Computed values

compound, space group, system, theory, remark, result
ilmenite-type ZnGeO3, R-3, -, DFT-r2SCAN, -, hole effective mass (harmonic mean over directions) 2.121 m_0
C₈H₇ClO₂Ru, P1̄, (001)-plane biaxial strain: +1%, HSE06+D3(BJ), doubtful, hole effective mass (harmonic mean over directions) 9.134 m_0
ZrTiPt2Si2, P-4m2, -, N12, -, hole effective mass (harmonic mean over directions) 0.636 m_0; Voigt–Reuss–Hill shear modulus 70.20 GPa; modulus of elasticity (Hill average) 185.7 GPa; c11 281.7 GPa; c12 101.3 GPa
Sn₂ZrPbO₆, P4mm, 2.5 GPa, DFT-PBEsol, doubtful, hole effective mass (harmonic mean over directions) 0.706 m_0
CsRbLi₂SnO₄, P1̄, -, mBJ, doubtful, hole effective mass (harmonic mean over directions) 5.210 m_0
C₂N₂S, Cmce, cell parameters taken from C₂N₂Se, r2SCAN+D4, -, hole effective mass (harmonic mean over directions) 2.236 m_0
ordered Mg₀.₇₅Zn₀.₂₅S, P4̄3m, -, DFT-PBEsol, -, hole effective mass (harmonic mean over directions) 0.579 m_0
strontia (SrO), P6₃/mmc, (112̄0)-plane biaxial strain: -1%, DFT-PBEsol, -, hole effective mass (harmonic mean over directions) 0.753 m_0; median optical transition energy 8.272 eV; E_strained − E_unstrained 2.202 meV/atom; mean biaxial stress (tension positive) -1.973 GPa
Ca2GaTaO6, I4/m, -, WC, doubtful, hole effective mass (harmonic mean over directions) 2.280 m_0
Na₂PtC₆N₆, P3̄1m, (0001)-plane biaxial strain: +0.5%, mTASK, doubtful, hole effective mass (harmonic mean over directions) 4.516 m_0
Rb₂CaSn₂Se₄, C2/m, -, SG4, doubtful, hole effective mass (harmonic mean over directions) 0.520 m_0
sodium trifluorozincate (NaZnF₃), R3c, -, vdW-DF3-opt2, doubtful, hole effective mass (harmonic mean over directions) 1.621 m_0